First-principles data

We ran r2SCAN on a (101)-oriented surface of ZnIr$_{2}$Sc$_{3}$ in P4/mmm, No. 123 (12.1 Å film) and found that its average nearest-neighbor distance is 2.702 Å, its vertical distance between the film's topmost and bottommost nuclei is 10.89 Å and its shortest interatomic distance is 2.561 Å.
We ran PBEsol on a (010)-oriented surface of Au$_{3}$GeSb in P$\bar{1}$, No. 2 (12.4 Å film) and found that its average nearest-neighbor distance is 2.612 Å, its vertical distance between the film's topmost and bottommost nuclei is 10.94 Å and its shortest interatomic distance is 2.469 Å.
We ran r2SCAN on the (10-10) surface of Nb3W2Mo4 in P-3m1 (3.9 Å film) and found that its average nearest-neighbor distance is 2.497 Å, its vertical distance between the film's topmost and bottommost nuclei is 2.441 Å and its shortest interatomic distance is 2.302 Å.
We ran PBEsol on a (110) slab of BiPdGd (about 12 Å thick, with Ce for the outermost Gd) and found that its average nearest-neighbor distance is 2.828 Å, its thickness between the outermost atoms is 9.666 Å and its minimum distance d$_{min}$ from a substitution site to any atom in the rest of the slab is 2.850 Å.